r2SCAN meta-GGA predicts that Au3In (Pmmn) (+0.75% biaxial strain in the (001) plane) has an electronic density of states near the Fermi level (within about 0.2 eV) of 0.302 states/eV per atom and a mean in-plane stress (negative in compression) of 0.945 GPa.